Q: What does r²SCAN+rVV10 give for an O atom (bonded to P of the surface) of reacted N2O (split into N2 (with no bond to the surface) and O (on P)) on clean InP(110) surface (θ = 0.68 nm⁻²) (remark: other products may be lower)?
A: The distance from adsorbate O to the bonded surface P atom is 1.51 Å and the height above the topmost non-hydrogen atom of the adsorbate-free surface is 1.0 Å.

Q: What does r²SCAN+rVV10 give for an O atom (in C4H10O3P; bonded to P, and to Ti of the surface; one of 2 alike) of reacted BuPO3H2 (split into C4H10O3P (on Ti) and H (on Ti)) on bare TiN(100) (coverage 0.56 per nm²) (remark: other products may be lower)?
A: The internuclear distance of the oxygen-phosphorus bond is 1.53 Å, the distance from adsorbate O to the bonded surface Ti atom is 2.01 Å and the height above the topmost non-hydrogen atom of the adsorbate-free surface is 2.0 Å.